Simulation summary

Q: What does HSE06 give for Ge dangling-bond defect of the Ge_2O≡Ge type near the interface of GeO₂ on Ge(001) (0.9 Å into the Ge from interface 1, total charge 0, reaction: among the atoms of Ge-H + HCl, a step that breaks Ge-H and O-H and forms Ge-Cl and H-H) (remark: one path at one site in one model; not checked against measurements)?
A: The IS energy vs. isolated neutral passivated site + HCl(g) is 0.65 eV.

Task: estimate the r2SCAN result for a silicon dangling bond back-bonded to three silicon atoms near the interface of HfO₂ with Si(001) (0.7 Å into the Si from interface 2, the lower (001) face of Si against HfO2, total charge 0, reaction: among the atoms of Si-H + HCl, a step that breaks Si-H, O-H and Hf-Cl and forms Si-Cl, Hf-Cl, Hf-H and H-H) (remark: one path at one site in one model; not checked against measurements).
Answer: IS energy vs. isolated neutral passivated site + HCl(g) -0.34 eV and relative energy of the final state (zero = neutral passivated site alone + HCl gas) -0.50 eV

Task: estimate the HISS result for an interfacial Ge dangling bond (Si₂Ge back-bonds) at SiO₂ on unstrained Si₀.₅Ge₀.₅(001) (0.5 Å into the Si0.5Ge0.5 from interface 2, total charge 0, reaction: Ge-H + HCl → Ge-Cl + H2) (remark: one path at one site in one model; the start differs between HSE06 and r2SCAN; not checked against measurements).
Answer: IS energy vs. isolated neutral passivated site + HCl(g) 0.40 eV